Computed values

Q: What does r2SCAN give for S substituting for Ni at the metastable form of the coincidence interface of NiAl(110) with N-terminated wurtzite AlN(000-1) (one solute atom per 0.93 nm², matched at 8:11 surface cells, rotated by 12.4°, AlN strained by 3.7% and -2.7%) (remark: this method missed its lab check; an idealized interface, with no sites tried inside the AlN; the clean interface may be only metastable; a lower, rearranged form isn't counted; the conductor would break within itself first; the fracture surfaces are metastable)?
A: The change in ideal work of separation per segregant atom, Rice-Wang thermodynamic model, segregant on the NiAl fracture surface (negative if embrittling) is -1.87 eV and the ΔW$_{sep}$ (solute on the NiAl fracture surface) is -0.32 J m⁻².

Task: estimate the PBEsol result for Ta impurity at the Sigma 11 (113) symmetric tilt boundary about [1$\bar{1}$0] in fcc Cu (one solute atom per 0.85 nm²) (remark: only its sign in r2SCAN was checked against measurements).
Answer: Rice-Wang embrittlement energy per solute atom, signed negative for embrittlers and positive for cohesion enhancers, solute at its lowest-energy site on either fracture surface 0.00 eV

Q: What does r2SCAN give for Cu→Al substitution (Cu in place of Al) at the Σ3 (111)[1$\bar{1}$0] symmetric tilt GB in CsCl-structure RhAl (one solute atom per 0.61 nm²) (remark: not checked against measurements; the fracture surfaces are metastable)?
A: The solute-induced change in the work of separation per solute atom in the Rice-Wang model, solute staying where cleavage leaves it (negative = embrittling) is 0.66 eV, the W$_{sep}$(segregated) − W$_{sep}$(clean), as-cleaved solute position is 0.17 J m⁻² and the surface binding energy of the solute with respect to a substitutional site in bulk RhAl, solute left in place on cleavage, negative for binding is 0.42 eV.

Q: What does PBEsol give for S substituting for Al at the coincidence interface of Al-terminated θ-CuAl2(001) with O-terminated α-quartz SiO2(0001) (one solute atom per 1.08 nm², matched at 3:5 surface cells, rotated by 15°, SiO2 strained by 3.5% and -0.4%) (remark: the same calculation in r2SCAN missed its lab check; an idealized interface, with no sites tried inside the SiO2; the partner has distorted; the fracture surfaces are metastable; the conductor would break within itself first; the bare oxygen-rich face may have a lower form)?
A: The change in ideal work of separation per segregant atom, Rice-Wang thermodynamic model, segregant on the CuAl$_2$ fracture surface (negative if embrittling) is -0.15 eV.

Q: What does r2SCAN give for Co at the Cu(001)/TiN(001) coincidence interface (one solute atom per 0.83 nm², matched at 13:9 surface cells, rotated by 33.7°, TiN strained by 1.5% and 1.5%) (remark: this method missed its lab check; an idealized interface, with no sites tried inside the TiN)?
A: The change in ideal work of separation per segregant atom, Rice-Wang thermodynamic model, segregant on the TiN fracture surface (negative if embrittling) is 2.43 eV and the ΔW$_{sep}$ (solute on the TiN fracture surface) is 0.47 J m⁻².

Task: estimate the RPBE result for silicon impurity at the CSL Σ5 (310)[001] symmetric tilt boundary in fcc iridium (one solute atom per 0.94 nm²) (remark: only its sign in r2SCAN was checked against measurements).
Answer: Rice-Wang embrittlement energy per solute atom, signed negative for embrittlers and positive for cohesion enhancers, solute at its lowest-energy site on either fracture surface -0.98 eV

Q: What does PBEsol give for cobalt impurity at the (10$\bar{1}$1)[1$\bar{2}$10] symmetric tilt boundary in hexagonal close-packed ruthenium (one solute atom per 0.66 nm²) (remark: only its sign in r2SCAN was checked against measurements)?
A: The Rice-Wang embrittlement energy per solute atom, signed negative for embrittlers and positive for cohesion enhancers, solute at its lowest-energy site on either fracture surface is 0.16 eV.

Task: estimate the PBEsol result for Cl substituting for Si at the coincidence interface of B20 CoSi(001) with Ti(0001) (one solute atom per 1.15 nm², matched at 6:15 surface cells, rotated by 0°, Ti strained by 3.4% and -0.5%) (remark: the same calculation in r2SCAN missed its lab check; an idealized interface, with no sites tried inside the Ti; the partner has distorted; a lower structure may exist; a lower, rearranged form isn't counted; the interface was relaxed in a higher electronic state; the conductor would break within itself first).
Answer: change in ideal work of separation per segregant atom, Rice-Wang thermodynamic model, segregant on the CoSi fracture surface (negative if embrittling) -1.02 eV

Task: estimate the RPBE result for F solute atom in the [001]-tilt Σ5 (310) symmetric grain boundary of bcc Mo (one solute atom per 0.78 nm²) (remark: only its sign in r2SCAN was checked against measurements).
Answer: solute-induced change in the work of separation per solute atom in the Rice-Wang model, solute staying where cleavage leaves it (negative = embrittling) -3.51 eV

Q: What does PBEsol give for Al at the Ir(111)/β-Si$_3$N$_4$(0001) coincidence interface (one solute atom per 1.60 nm², matched at 25:3 surface cells, rotated by 30°, Si3N4 strained by 3.2% and 3.2%) (remark: the same calculation in r2SCAN missed its lab check; an idealized interface, with no sites tried inside the Si3N4)?
A: The change in ideal work of separation per segregant atom, Rice-Wang thermodynamic model, segregant on the Ir fracture surface (negative if embrittling) is 0.18 eV.

Task: estimate the PBEsol result for interstitial F at the metastable form of the coincidence interface of Al-terminated θ-CuAl2(001) with N-terminated WC-type TaN(0001) (one solute atom per 1.08 nm², matched at 3:15 surface cells, rotated by 15°, TaN strained by 0.1% and -3.7%) (remark: the same calculation in r2SCAN missed its lab check; an idealized interface, with no sites tried inside the TaN; the clean interface may be only metastable; a lower structure may exist; the fracture surfaces are metastable; a lower, rearranged form on a fracture surface isn't counted; the conductor would break within itself first).
Answer: change in ideal work of separation per segregant atom, Rice-Wang thermodynamic model, segregant on the TaN fracture surface (negative if embrittling) -1.50 eV

Q: What does RPBE give for NiSi (MnP-type), (101) twin boundary, As on Si site (one solute atom per 1.01 nm²) (remark: not checked against measurements; the fracture surfaces are metastable)?
A: The Rice-Wang embrittlement energy per solute atom, signed negative for embrittlers and positive for cohesion enhancers, solute at its lowest-energy site on either fracture surface is -1.10 eV.